| crystal | space group | case | method | remark | result |
|---|---|---|---|---|---|
| hexagonal gallium mononitride | - | complex formed by boron at the gallium position and manganese at the gallium position, charge -1, C1 symmetry, local vibrational mode: the 5th highest of 7, in a phonon gap | r²SCAN | - | KE(defect B)/KE(mode) 0.21; squared amplitude of the normalised mass-weighted eigenvector on one N atom at a distance of 1.58 Å from the defect B 0.21; squared amplitude of the normalised mass-weighted eigenvector on one N atom at a distance of 1.69 Å from the defect B 0.14; squared amplitude of the normalised mass-weighted eigenvector on one N atom at a distance of 1.71 Å from the defect B 0.12; squared amplitude of the normalised mass-weighted eigenvector on one N atom at a distance of 1.66 Å from the defect B 0.11; vibration angle of the defect's B atom with respect to the c-axis 73 degrees |
| cubic Y2O3 | Ia-3 | Zr on Y's site next to interstitial O, charge -2, C1 symmetry, local vibrational mode: the 2nd highest of 2 | r²SCAN | may lie within the host's longitudinal optical band | fraction of the mode's kinetic energy on one O atom 2.64 Å from the defect O atom 0.21; KE(defect O)/KE(mode) 0.15; fraction of the mode's kinetic energy on one O atom 2.71 Å from the defect O atom 0.11; fraction of the mode's kinetic energy on one O atom 2.51 Å from the defect O atom 0.08; fraction of the mode's kinetic energy on one O atom 2.72 Å from the defect O atom 0.05; fraction of the mode's kinetic energy on one O atom 2.58 Å from the defect O atom 0.03 |